DFT results

* PtTiO4 (space group Cmmm), temperature: 300, grain: 20: Boltzmann equation in PET-MAD, on a structure that the potential relaxed and DFT didn't share of the lattice thermal conductivity that is tunnelling between modes at 300 K by the Boltzmann equation in a learned potential 2 %, share of the heat-carrying phonons' scattering that is by four-phonon collisions at 300 K by the Boltzmann equation in a learned potential 6 %, free path beyond which half of the heat is carried at 300 K by the Boltzmann equation in a learned potential 57.6 nm, mean lattice thermal conductivity in grains of 20 nm at 300 K by the Boltzmann equation in a learned potential 8.74 W/(m K)
* Rb2Al2B2O7 (space group P-31c), temperature: 300: Boltzmann equation in PET-MAD, on a structure that the potential relaxed and DFT didn't share of the lattice thermal conductivity that is tunnelling between modes at 300 K by the Boltzmann equation in a learned potential 23 %, share of the heat-carrying phonons' scattering that is by four-phonon collisions at 300 K by the Boltzmann equation in a learned potential 18 %, free path beyond which half of the heat is carried at 300 K by the Boltzmann equation in a learned potential 1.8 nm
* barium antimonate (space group P-31m, #162), temperature: 300: Boltzmann equation in PET-MAD, on a structure that the potential relaxed and DFT didn't share of the lattice thermal conductivity that is tunnelling between modes at 300 K by the Boltzmann equation in a learned potential 3 %, share of the heat-carrying phonons' scattering that is by four-phonon collisions at 300 K by the Boltzmann equation in a learned potential 7 %, free path beyond which half of the heat is carried at 300 K by the Boltzmann equation in a learned potential 21.7 nm
* Li2O3Pd2 (space group Imm2, #44), temperature: 300: Boltzmann equation in PET-MAD, on a structure that the potential relaxed and DFT didn't share of the lattice thermal conductivity that is tunnelling between modes at 300 K by the Boltzmann equation in a learned potential 2 %, share of the heat-carrying phonons' scattering that is by four-phonon collisions at 300 K by the Boltzmann equation in a learned potential 9 %, free path beyond which half of the heat is carried at 300 K by the Boltzmann equation in a learned potential 29.8 nm
* CuGaGe2P4 (space group I-4), temperature: 300: Boltzmann equation in PET-MAD, on a structure that the potential relaxed and DFT didn't share of the lattice thermal conductivity that is tunnelling between modes at 300 K by the Boltzmann equation in a learned potential 0.0 %, share of the heat-carrying phonons' scattering that is by four-phonon collisions at 300 K by the Boltzmann equation in a learned potential 13 %, free path beyond which half of the heat is carried at 300 K by the Boltzmann equation in a learned potential 326.8 nm
* copper scandium oxide (space group R-3m, #166), temperature: 300, grain: 20: Boltzmann equation in PET-MAD, on a structure that the potential relaxed and DFT didn't share of the lattice thermal conductivity that is tunnelling between modes at 300 K by the Boltzmann equation in a learned potential 1 %, share of the heat-carrying phonons' scattering that is by four-phonon collisions at 300 K by the Boltzmann equation in a learned potential 14 %, free path beyond which half of the heat is carried at 300 K by the Boltzmann equation in a learned potential 60.1 nm, mean lattice thermal conductivity in grains of 20 nm at 300 K by the Boltzmann equation in a learned potential 7.84 W/(m K)
* KSrLaF6 (space group I4mm), temperature: 300: Boltzmann equation in PET-MAD, on a structure that the potential relaxed and DFT didn't share of the lattice thermal conductivity that is tunnelling between modes at 300 K by the Boltzmann equation in a learned potential 15 %, share of the heat-carrying phonons' scattering that is by four-phonon collisions at 300 K by the Boltzmann equation in a learned potential 12 %
* AgLaSe2 (space group P-421m, #113), temperature: 300: Boltzmann equation in PET-MAD, on a structure that the potential relaxed and DFT didn't share of the lattice thermal conductivity that is tunnelling between modes at 300 K by the Boltzmann equation in a learned potential 16 %, share of the heat-carrying phonons' scattering that is by four-phonon collisions at 300 K by the Boltzmann equation in a learned potential 14 %, free path beyond which half of the heat is carried at 300 K by the Boltzmann equation in a learned potential 9.4 nm
* AuBeS3Sc (space group P3m1, #156), temperature: 300: Boltzmann equation in PET-OMAD, on a structure that the potential relaxed and DFT didn't share of the lattice thermal conductivity that is tunnelling between modes at 300 K by the Boltzmann equation in a learned potential 3 %, share of the heat-carrying phonons' scattering that is by four-phonon collisions at 300 K by the Boltzmann equation in a learned potential 8 %, free path beyond which half of the heat is carried at 300 K by the Boltzmann equation in a learned potential 14.6 nm
* Li3NO3W (space group Pmn21, #31), temperature: 300: Boltzmann equation in PET-MAD, on a structure that the potential relaxed and DFT didn't share of the lattice thermal conductivity that is tunnelling between modes at 300 K by the Boltzmann equation in a learned potential 3 %, share of the heat-carrying phonons' scattering that is by four-phonon collisions at 300 K by the Boltzmann equation in a learned potential 5 %, free path beyond which half of the heat is carried at 300 K by the Boltzmann equation in a learned potential 55.2 nm, lattice thermal conductivity along a at 300 K by the Boltzmann equation in a learned potential 10.59 W/(m K), lattice thermal conductivity along b at 300 K by the Boltzmann equation in a learned potential 9.43 W/(m K), lattice thermal conductivity along c at 300 K by the Boltzmann equation in a learned potential 14.80 W/(m K)
* Na2P2Si (space group Ibam, #72), temperature: 300: Boltzmann equation in PET-MAD, on a structure that the potential relaxed and DFT didn't share of the lattice thermal conductivity that is tunnelling between modes at 300 K by the Boltzmann equation in a learned potential 12 %, share of the heat-carrying phonons' scattering that is by four-phonon collisions at 300 K by the Boltzmann equation in a learned potential 15 %, free path beyond which half of the heat is carried at 300 K by the Boltzmann equation in a learned potential 5.1 nm
* LuSbO4 (space group P2/c), temperature: 300: Boltzmann equation in PET-MAD, on a structure that the potential relaxed and DFT didn't share of the lattice thermal conductivity that is tunnelling between modes at 300 K by the Boltzmann equation in a learned potential 3 %, share of the heat-carrying phonons' scattering that is by four-phonon collisions at 300 K by the Boltzmann equation in a learned potential 4 %, free path beyond which half of the heat is carried at 300 K by the Boltzmann equation in a learned potential 41.5 nm
* lithium orthovanadate (space group I-42m, #121), temperature: 300: Boltzmann equation in PET-OMat, on a structure that the potential relaxed and DFT didn't share of the lattice thermal conductivity that is tunnelling between modes at 300 K by the Boltzmann equation in a learned potential 3 %, share of the heat-carrying phonons' scattering that is by four-phonon collisions at 300 K by the Boltzmann equation in a learned potential 6 %, free path beyond which half of the heat is carried at 300 K by the Boltzmann equation in a learned potential 27.2 nm
* AlNa3P2 (space group Ibam, #72), temperature: 300: Boltzmann equation in PET-MAD, on a structure that the potential relaxed and DFT didn't share of the lattice thermal conductivity that is tunnelling between modes at 300 K by the Boltzmann equation in a learned potential 22 %, share of the heat-carrying phonons' scattering that is by four-phonon collisions at 300 K by the Boltzmann equation in a learned potential 16 %, free path beyond which half of the heat is carried at 300 K by the Boltzmann equation in a learned potential 3.5 nm
* YAsO4 (space group I41/a), temperature: 300, grain: 20: Boltzmann equation in PET-MAD, on a structure that the potential relaxed and DFT didn't share of the lattice thermal conductivity that is tunnelling between modes at 300 K by the Boltzmann equation in a learned potential 2 %, share of the heat-carrying phonons' scattering that is by four-phonon collisions at 300 K by the Boltzmann equation in a learned potential 3 %, free path beyond which half of the heat is carried at 300 K by the Boltzmann equation in a learned potential 29.5 nm, mean lattice thermal conductivity in grains of 20 nm at 300 K by the Boltzmann equation in a learned potential 4.97 W/(m K)
* CdNa2Sb2Yb (space group Pmc21, #26), temperature: 300: Boltzmann equation in PET-OMat, on a structure that the potential relaxed and DFT didn't share of the lattice thermal conductivity that is tunnelling between modes at 300 K by the Boltzmann equation in a learned potential 24 %, share of the heat-carrying phonons' scattering that is by four-phonon collisions at 300 K by the Boltzmann equation in a learned potential 14 %, free path beyond which half of the heat is carried at 300 K by the Boltzmann equation in a learned potential 11.6 nm
* As2Mg2Sr (space group P-3m1, #164), temperature: 300, grain: 50: Boltzmann equation in PET-MAD, on a structure that the potential relaxed and DFT didn't share of the lattice thermal conductivity that is tunnelling between modes at 300 K by the Boltzmann equation in a learned potential 1 %, share of the heat-carrying phonons' scattering that is by four-phonon collisions at 300 K by the Boltzmann equation in a learned potential 8 %, free path beyond which half of the heat is carried at 300 K by the Boltzmann equation in a learned potential 38.3 nm, mean lattice thermal conductivity in grains of 50 nm at 300 K by the Boltzmann equation in a learned potential 3.87 W/(m K)
* CsKBi2 (space group P212121), temperature: 300: Boltzmann equation in PET-MAD, on a structure that the potential relaxed and DFT didn't share of the lattice thermal conductivity that is tunnelling between modes at 300 K by the Boltzmann equation in a learned potential 26 %, share of the heat-carrying phonons' scattering that is by four-phonon collisions at 300 K by the Boltzmann equation in a learned potential 16 %, free path beyond which half of the heat is carried at 300 K by the Boltzmann equation in a learned potential 8.5 nm
* BaGa2Se2S2 (space group Cccm), temperature: 300: Boltzmann equation in PET-MAD, on a structure that the potential relaxed and DFT didn't share of the lattice thermal conductivity that is tunnelling between modes at 300 K by the Boltzmann equation in a learned potential 4 %, share of the heat-carrying phonons' scattering that is by four-phonon collisions at 300 K by the Boltzmann equation in a learned potential 9 %, free path beyond which half of the heat is carried at 300 K by the Boltzmann equation in a learned potential 22.1 nm
* AuNa2O2Rb (space group Pnnm, #58), temperature: 300: Boltzmann equation in PET-MAD, on a structure that the potential relaxed and DFT didn't share of the lattice thermal conductivity that is tunnelling between modes at 300 K by the Boltzmann equation in a learned potential 8 %, share of the heat-carrying phonons' scattering that is by four-phonon collisions at 300 K by the Boltzmann equation in a learned potential 12 %, free path beyond which half of the heat is carried at 300 K by the Boltzmann equation in a learned potential 10.9 nm
* PtS2 (space group Pnnm), temperature: 300: Boltzmann equation in PET-MAD, on a structure that the potential relaxed and DFT didn't share of the lattice thermal conductivity that is tunnelling between modes at 300 K by the Boltzmann equation in a learned potential 1 %, share of the heat-carrying phonons' scattering that is by four-phonon collisions at 300 K by the Boltzmann equation in a learned potential 6 %, free path beyond which half of the heat is carried at 300 K by the Boltzmann equation in a learned potential 60.6 nm
* AuO2Rb (space group Pmmm, #47), temperature: 300: Boltzmann equation in PET-MAD, on a structure that the potential relaxed and DFT didn't share of the lattice thermal conductivity that is tunnelling between modes at 300 K by the Boltzmann equation in a learned potential 1 %, share of the heat-carrying phonons' scattering that is by four-phonon collisions at 300 K by the Boltzmann equation in a learned potential 17 %, free path beyond which half of the heat is carried at 300 K by the Boltzmann equation in a learned potential 17.7 nm
* zircon-type BNbO4, temperature: 300: Boltzmann equation in PET-MAD, on a structure that the potential relaxed and DFT didn't share of the lattice thermal conductivity that is tunnelling between modes at 300 K by the Boltzmann equation in a learned potential 2 %, share of the heat-carrying phonons' scattering that is by four-phonon collisions at 300 K by the Boltzmann equation in a learned potential 3 %, free path beyond which half of the heat is carried at 300 K by the Boltzmann equation in a learned potential 97.3 nm
* Cs3CuS4Ti (space group P2/c, #13), temperature: 300: Boltzmann equation in PET-OMAD, on a structure that the potential relaxed and DFT didn't share of the lattice thermal conductivity that is tunnelling between modes at 300 K by the Boltzmann equation in a learned potential 36 %, share of the heat-carrying phonons' scattering that is by four-phonon collisions at 300 K by the Boltzmann equation in a learned potential 21 %, free path beyond which half of the heat is carried at 300 K by the Boltzmann equation in a learned potential 1.8 nm
* Na2Nb2TeS3 (space group P3m1), temperature: 300: Boltzmann equation in PET-MAD, on a structure that the potential relaxed and DFT didn't share of the lattice thermal conductivity that is tunnelling between modes at 300 K by the Boltzmann equation in a learned potential 1 %, share of the heat-carrying phonons' scattering that is by four-phonon collisions at 300 K by the Boltzmann equation in a learned potential 7 %, free path beyond which half of the heat is carried at 300 K by the Boltzmann equation in a learned potential 30.0 nm
* K4O5U (space group P4/n, #85), temperature: 300: Boltzmann equation in PET-OMat, on a structure that the potential relaxed and DFT didn't share of the lattice thermal conductivity that is tunnelling between modes at 300 K by the Boltzmann equation in a learned potential 11 %, share of the heat-carrying phonons' scattering that is by four-phonon collisions at 300 K by the Boltzmann equation in a learned potential 8 %, free path beyond which half of the heat is carried at 300 K by the Boltzmann equation in a learned potential 28.2 nm
* Cu2MgS4Ti (space group P-42m, #111), temperature: 300: Boltzmann equation in PET-MAD, on a structure that the potential relaxed and DFT didn't share of the lattice thermal conductivity that is tunnelling between modes at 300 K by the Boltzmann equation in a learned potential 2 %, share of the heat-carrying phonons' scattering that is by four-phonon collisions at 300 K by the Boltzmann equation in a learned potential 10 %, free path beyond which half of the heat is carried at 300 K by the Boltzmann equation in a learned potential 99.5 nm
* GeI2La2 (space group P-3m1, #164), temperature: 300: Boltzmann equation in PET-MAD, on a structure that the potential relaxed and DFT didn't share of the lattice thermal conductivity that is tunnelling between modes at 300 K by the Boltzmann equation in a learned potential 1 %, share of the heat-carrying phonons' scattering that is by four-phonon collisions at 300 K by the Boltzmann equation in a learned potential 9 %, free path beyond which half of the heat is carried at 300 K by the Boltzmann equation in a learned potential 41.6 nm
* AuInK2P2 (space group Ibam, #72), temperature: 300: Boltzmann equation in PET-MAD, on a structure that the potential relaxed and DFT didn't share of the lattice thermal conductivity that is tunnelling between modes at 300 K by the Boltzmann equation in a learned potential 19 %, share of the heat-carrying phonons' scattering that is by four-phonon collisions at 300 K by the Boltzmann equation in a learned potential 20 %, free path beyond which half of the heat is carried at 300 K by the Boltzmann equation in a learned potential 12.7 nm
* CaS4Sc2 (space group Pnma, #62), temperature: 300: Boltzmann equation in PET-MAD, on a structure that the potential relaxed and DFT didn't share of the lattice thermal conductivity that is tunnelling between modes at 300 K by the Boltzmann equation in a learned potential 12 %, share of the heat-carrying phonons' scattering that is by four-phonon collisions at 300 K by the Boltzmann equation in a learned potential 9 %, free path beyond which half of the heat is carried at 300 K by the Boltzmann equation in a learned potential 14.2 nm
* CaF4N2Th2 (space group I4/mmm, #139), temperature: 300: Boltzmann equation in PET-MAD, on a structure that the potential relaxed and DFT didn't share of the lattice thermal conductivity that is tunnelling between modes at 300 K by the Boltzmann equation in a learned potential 9 %, share of the heat-carrying phonons' scattering that is by four-phonon collisions at 300 K by the Boltzmann equation in a learned potential 9 %, free path beyond which half of the heat is carried at 300 K by the Boltzmann equation in a learned potential 4.4 nm
* Ir3SbS6 (space group P-31m), temperature: 300: Boltzmann equation in PET-MAD, on a structure that the potential relaxed and DFT didn't share of the lattice thermal conductivity that is tunnelling between modes at 300 K by the Boltzmann equation in a learned potential 14 %, share of the heat-carrying phonons' scattering that is by four-phonon collisions at 300 K by the Boltzmann equation in a learned potential 12 %, free path beyond which half of the heat is carried at 300 K by the Boltzmann equation in a learned potential 7.0 nm